Computed values

| formula | system | theory | remark | result |
|---|---|---|---|---|
| bare TiN(100) surface | reaction Mo(PhEt)2 → C16H19Mo* + H* (by C-H scission, on the surface's metal atoms; Mo(PhEt)2 = bis(ethylbenzene)molybdenum) at a full inhibitor layer of butylphosphonic acid (bound by BuPO3H2 → PC4H10O3* + ½ H2; 5.6 per nm²), less one molecule per cell,, surface cell area 1.78 nm², p = 10 Pa | transition-state theory on r²SCAN+rVV10 | not checked against measurements; from a constrained structure, not a true saddle; with estimated vibrations | log10 of the reaction probability per collision (250 °C) -31.1 |
| clean Mo(110) | reaction MoCl5 → MoCl4* + Cl* at a full inhibitor layer of trimethoxy(phenyl)silane (bound by SiPh(OMe)3 → SiC9H13O3* + ½ H2; 1.3 per nm²), less one molecule per cell,, surface cell area 1.54 nm², p = 10 Pa | transition-state theory on rev-vdW-DF2//r²SCAN+rVV10 | not checked against measurements; an upper limit; with estimated vibrations | log10 of the reaction probability per collision (400 °C) 0.0 |